DFT results

compound & system & functional & remark & result \\
\hline
a-InGaZnO$_4$ at a low density of 4.75 g/cm³ & O atom (bonded to 1 In, 1 Ga and 1 Zn; 2.89 Å from the defect) at interstitial H (charge -1; as H on metal; nearest metals Ga at 1.7 Å, Zn at 1.8 Å, Ga at 3.1 Å, In at 3.4 Å and In at 3.5 Å) & r2SCAN & such values missed their lab check; a learned potential made the glass; usually not the lowest form at this charge & ¹⁷O C_Q 4.90 MHz; EFG asymmetry parameter η 0.26 \\
amorphous In-Ga-Zn oxide (In:Ga:Zn = 10:1:1) & O atom (bonded to 3 In and 1 Ga; 3.40 Å from the defect) at interstitial H (charge -1; as H on metal; nearest metals In at 1.8 Å, In at 2.1 Å, In at 2.9 Å, In at 2.9 Å and In at 3.2 Å) & HSE06 on r2SCAN geometries & such values missed their lab check; a learned potential made the glass; usually not the lowest form at this charge & ¹⁷O C_Q -0.82 MHz \\
amorphous indium-gallium oxide (2:1 In:Ga) & O atom (bonded to 3 In; 3.30 Å from the defect) at an O vacancy holding one H (charge +1; as H on metal; the missing O was bonded to 2 In and 1 Ga; nearest metals In at 2.0 Å, In at 2.1 Å, Ga at 2.8 Å, In at 3.1 Å and Ga at 3.2 Å) & HSE06 on r2SCAN geometries & such values missed their lab check; a learned potential made the glass; includes a lasting rearrangement of the glass & ¹⁷O C_Q 6.66 MHz \\
a-In–Ga–Zn–O with cation ratio In:Ga:Zn = 1:4:1 & O atom (bonded to 1 In and 2 Ga; 3.61 Å from the defect) at an O vacancy holding two H (charge +2; as one H on metal and a hydroxyl; the missing O was bonded to 3 Ga; nearest metals Ga at 1.8 Å, Ga at 2.4 Å, Ga at 2.8 Å, Ga at 2.9 Å and Ga at 3.1 Å) & HSE06 on r2SCAN geometries & such values missed their lab check; a learned potential made the glass & ¹⁷O C_Q 4.25 MHz \\
a-In–Ga–Zn–O with cation ratio In:Ga:Zn = 3:1:1 & O atom (bonded to 4 In; 2.59 Å from the defect) at interstitial H (charge -1; as a hydroxyl; nearest metals In at 2.5 Å, Zn at 2.7 Å, In at 2.7 Å, In at 2.8 Å and In at 3.1 Å) & LAK on r2SCAN geometries & such values missed their lab check; a learned potential made the glass; it may ionize in a larger cell; metals trap two of the electrons, and in HSE06 such forms are almost never as stable as charge +1; includes a lasting rearrangement of the glass & ¹⁷O C_Q -2.04 MHz \\
amorphous indium-zinc oxide (1:1 In:Zn) & O atom (bonded to 4 In; 3.91 Å from the defect) at interstitial H (charge +1; as a hydroxyl; nearest metals Zn at 2.3 Å, Zn at 2.5 Å, In at 2.6 Å, Zn at 2.9 Å and In at 2.9 Å) & LAK on r2SCAN geometries & such values missed their lab check; a learned potential made the glass & ¹⁷O C_Q -1.83 MHz \\
a-In–Ga–Zn–O with cation ratio In:Ga:Zn = 1:1:2 & O atom (bonded to 2 In and 2 Zn; 2.96 Å from the defect) at an O vacancy holding one H (charge +1; as H on metal; the missing O was bonded to 1 In, 1 Ga and 2 Zn; nearest metals In at 2.0 Å, Zn at 2.3 Å, Zn at 2.4 Å, Ga at 2.7 Å and Zn at 3.5 Å) & HSE06 on r2SCAN geometries & such values missed their lab check; a learned potential made the glass; includes a lasting rearrangement of the glass & ¹⁷O C_Q 1.41 MHz \\
Ga$_2$O$_3$ in the amorphous state & O atom (bonded to 3 Ga at 1.84 to 1.97 Å), quenched, defect-free, sample ID 4 & r2SCAN & such values missed their lab check; a learned potential made the glass & ¹⁷O C_Q 4.65 MHz; EFG asymmetry parameter η 0.66 \\
amorphous indium-gallium oxide (1:1 In:Ga) & O atom (bonded to 3 In at 2.03 to 2.14 Å), quenched, defect-free, sample ID 3 & r2SCAN & such values missed their lab check; a learned potential made the glass & ¹⁷O C_Q 4.32 MHz; EFG asymmetry parameter η 0.57 \\
a-In–Ga–Zn–O with cation ratio In:Ga:Zn = 2:2:1 & O atom (bonded to 3 Ga at 1.85 to 2.07 Å), quenched, defect-free, sample ID 3 & HSE06 on r2SCAN geometries & such values missed their lab check; a learned potential made the glass & ¹⁷O C_Q 5.52 MHz \\
a-In–Ga–Zn–O with cation ratio In:Ga:Zn = 3:1:2 & O atom (bonded to 3 In and 1 Zn; 3.33 Å from the defect) at an O vacancy (charge 0; the missing O was bonded to 3 In and 1 Zn; nearest metals Zn at 1.6 Å, In at 1.9 Å, In at 2.5 Å, In at 2.9 Å and In at 3.1 Å) & HSE06 on r2SCAN geometries & such values missed their lab check; a learned potential made the glass; it may ionize in a larger cell; the sign means little, as η is near 1 & ¹⁷O C_Q -3.34 MHz \\
amorphous In-Ga-Zn oxide (In:Ga:Zn = 4:2:3) & O atom (bonded to 1 In, 1 Ga and 1 Zn at 1.80 to 2.08 Å), defect-free, quenched sample 2 & HSE06 on r2SCAN geometries & such values missed their lab check; a learned potential made the glass & ¹⁷O C_Q 4.42 MHz \\
a-In–Ga–Zn–O with cation ratio In:Ga:Zn = 4:1:1 & O atom (bonded to 3 In and 1 Ga at 1.85 to 2.54 Å), quenched, defect-free, sample ID 1 & LAK on r2SCAN geometries & such values missed their lab check; a learned potential made the glass & ¹⁷O C_Q -2.07 MHz \\
In$_2$O$_3$ in the amorphous state & O atom (bonded to 4 In; 2.59 Å from the defect) at an O vacancy (charge +2; the missing O was bonded to 4 In; nearest metals In at 2.5 Å, In at 2.6 Å, In at 2.6 Å, In at 2.8 Å and In at 3.3 Å) & LAK on r2SCAN geometries & such values missed their lab check; a learned potential made the glass & ¹⁷O C_Q 2.32 MHz \\
amorphous In-Ga-Zn oxide (In:Ga:Zn = 5:1:3) & O atom (bonded to 1 Ga and 2 Zn; 3.22 Å from the defect) at an O vacancy (charge +2; the missing O was bonded to 1 Ga and 2 Zn; nearest metals Zn at 2.4 Å, Zn at 2.5 Å, Ga at 2.7 Å, In at 2.9 Å and Ga at 3.4 Å) & r2SCAN & such values missed their lab check; a learned potential made the glass & ¹⁷O C_Q 5.51 MHz; EFG asymmetry parameter η 0.22 \\
a-In–Ga–Zn–O with cation ratio In:Ga:Zn = 1:3:2 & O atom (bonded to 1 In and 2 Ga; 3.88 Å from the defect) at an O vacancy (charge +2; the missing O was bonded to 1 In, 1 Ga and 1 Zn; nearest metals Zn at 1.7 Å, Ga at 2.0 Å, In at 2.3 Å, Ga at 2.6 Å and Ga at 2.8 Å) & r2SCAN & such values missed their lab check; a learned potential made the glass & ¹⁷O C_Q 5.05 MHz; EFG asymmetry parameter η 0.33 \\
amorphous indium-zinc oxide (5:1 In:Zn) & O atom (bonded to 4 In at 2.11 to 2.29 Å), quenched, defect-free, sample ID 2 & r2SCAN with semicore states & such values missed their lab check; a learned potential made the glass & ¹⁷O C_Q 3.10 MHz \\
a-In–Ga–Zn–O with cation ratio In:Ga:Zn = 2:1:2 & O atom (bonded to 3 In and 1 Ga; 2.74 Å from the defect) at interstitial H (charge -1; as H on metal; nearest metals In at 1.8 Å, In at 2.0 Å, In at 3.0 Å, Ga at 3.0 Å and Zn at 3.2 Å) & r2SCAN & such values missed their lab check; a learned potential made the glass; usually not the lowest form at this charge & ¹⁷O C_Q -2.57 MHz; EFG asymmetry parameter η 0.84 \\
amorphous Ga-Zn oxide (Ga:Zn = 1:2) & O atom (bonded to 1 Ga and 3 Zn; to 3 Zn without the defect; 3.99 Å from the defect) at an O vacancy holding one H (charge -1; as H on metal; the missing O was bonded to 1 Ga and 3 Zn; nearest metals Zn at 1.5 Å, Zn at 1.6 Å, Zn at 1.8 Å, Zn at 2.0 Å and Zn at 3.3 Å) & LAK on r2SCAN geometries & such values missed their lab check; a learned potential made the glass; metals trap two of the electrons, and in HSE06 such forms are almost never as stable as charge +1 & ¹⁷O C_Q 2.52 MHz \\
a-In–Ga–Zn–O with cation ratio In:Ga:Zn = 5:1:6 & O atom (bonded to 1 In, 1 Ga and 1 Zn; 1.63 Å from the defect) at interstitial H (charge +1; as a hydroxyl; nearest metals Zn at 2.4 Å, Zn at 2.5 Å, In at 2.5 Å, Zn at 2.5 Å and Ga at 2.6 Å) & LAK on r2SCAN geometries & such values missed their lab check; a learned potential made the glass & ¹⁷O C_Q 3.39 MHz \\
amorphous indium-gallium oxide (1:5 In:Ga) & O atom (neighbours Ga at 1.80 Å (which has 4 O), Ga at 1.80 Å (4 O); 2.68 Å from the defect) at an O vacancy holding one H (charge -1; as H on metal; the missing O was bonded to 3 Ga; nearest metals Ga at 1.6 Å, In at 1.8 Å, Ga at 2.1 Å, Ga at 3.1 Å and Ga at 3.4 Å) & LAK on r2SCAN geometries & such values missed their lab check; a learned potential made the glass; metals trap two of the electrons, and in HSE06 such forms are almost never as stable as charge +1 & ¹⁷O C_Q 5.05 MHz; EFG asymmetry parameter η 0.88 \\
a-In–Ga–Zn–O with cation ratio In:Ga:Zn = 1:2:1 & O atom (bonded to 1 In, 1 Ga and 1 Zn; 2.91 Å from the defect) at an O vacancy holding two H (charge +2; as one H on metal and a hydroxyl; the missing O was bonded to 1 Ga and 3 Zn; nearest metals Zn at 1.8 Å, Zn at 1.9 Å, Zn at 2.1 Å, Ga at 2.4 Å and In at 3.4 Å) & LAK on r2SCAN geometries & such values missed their lab check; a learned potential made the glass & ¹⁷O C_Q 4.47 MHz \\
amorphous indium-zinc oxide (1:5 In:Zn) & O atom (bonded to 4 Zn; 3.48 Å from the defect) at interstitial H (charge +1; as a hydroxyl; nearest metals Zn at 2.4 Å, Zn at 2.4 Å, Zn at 2.4 Å, Zn at 2.5 Å and Zn at 2.5 Å) & LAK on r2SCAN geometries & such values missed their lab check; a learned potential made the glass; the sign means little, as η is near 1 & ¹⁷O C_Q 1.42 MHz \\
amorphous gallium-zinc oxide (5:1 Ga:Zn) & O atom (bonded to 2 Ga and 1 Zn; 2.78 Å from the defect) at an O vacancy holding one H (charge -1; as H on metal; the missing O was bonded to 2 Ga and 2 Zn; nearest metals Ga at 1.4 Å, Ga at 1.7 Å, Ga at 2.1 Å, Ga at 3.0 Å and Ga at 3.6 Å) & HSE06 on r2SCAN geometries & such values missed their lab check; a learned potential made the glass; metals trap two of the electrons, and in HSE06 such forms are almost never as stable as charge +1 & ¹⁷O C_Q 4.16 MHz \\
a-In–Ga–Zn–O with cation ratio In:Ga:Zn = 2:1:1 & O atom (neighbours Zn at 1.91 Å (which has 4 O), Zn at 1.98 Å (4 O), In at 2.20 Å (5 O), In at 2.39 Å (6 O); 2.67 Å from the defect) at an O vacancy (charge +2; the missing O was bonded to 3 In and 1 Zn; nearest metals In at 2.2 Å, In at 2.6 Å, Zn at 2.7 Å, In at 2.7 Å and In at 3.3 Å) & HSE06 on r2SCAN geometries & such values missed their lab check; a learned potential made the glass; includes a lasting rearrangement of the glass & ¹⁷O C_Q 1.07 MHz; EFG asymmetry parameter η 0.73 \\